{"formula": "monoclinic Na4AuIBrCl", "sg": "P2/m", "xc": "DFT-r2SCAN", "lowest q = 0 optical phonon frequency ν_opt (minus sign if imaginary) [cm⁻¹]": 37.29, "average electronic part of the relative permittivity": 3.457, "long-wavelength index of refraction (isotropic average)": 1.859}
{"formula": "rhombohedral elemental manganese", "sg": "R-3m", "case": "(0001)-plane biaxial strain: -2%", "xc": "DFT-r2SCAN", "lowest q = 0 optical phonon frequency ν_opt (minus sign if imaginary) [cm⁻¹]": 132.2}